First-principles data

We ran rev-vdW-DF2 on CuSnO2 (copper tin oxide) [P4mm, No. 99] (remark: doubtful: the cell and its end members may not have kept one structure) and found that its alloy formation enthalpy from the P4/nmm parent compounds SnO and CuO is 42.02 meV per atom. When Cu3SnO4 (copper tin oxide) [I4mm, No. 107] is calculated with LDA (remark: doubtful: it includes the strain energy of another functional's geometry), the alloy formation enthalpy from the P4/nmm parent compounds SnO and CuO is 53.26 meV per atom.